Simulation summary

MVS predicts that CrIr3 (space group P63/mmc) (+0.75% uniaxial strain along [0001]) has a calculated band gap of 0.00 eV.